Simulation summary

Q: What does DFT (PBEsol) give for Si substituting for Ga (site 3 of 6) in Ga6AlP6As (space group R3m) (1 in 18)?
A: The ΔE_sub is 1.40 eV.

Task: estimate the r2SCAN meta-GGA result for an O-for-N substitution (site 1 of 2) in ZrY5N6 (space group C2/m) (sublattice concentration 1/18).
Answer: ΔE_sub -2.54 eV

Q: What does DFT (PBEsol) give for Si substituting for C (next to 3 Hf and 3 Ta) in V2HfTa2C5 (space group R3m) (1 in 20)?
A: The ΔE_sub is 4.11 eV.

Task: estimate the DFT (PBEsol) result for a vanadium-for-Sn substitution in SnAg2BeS4 (space group I-4) (sublattice concentration 1/4).
Answer: ΔE_sub -0.69 eV